| Formula | System | Method | Zinc Bader net charge at a total defect charge of 0 [e] |
|---|---|---|---|
| normal spinel magnesium aluminium oxide | Zn atom occupying a Mg lattice site | r2SCAN | 1.33 |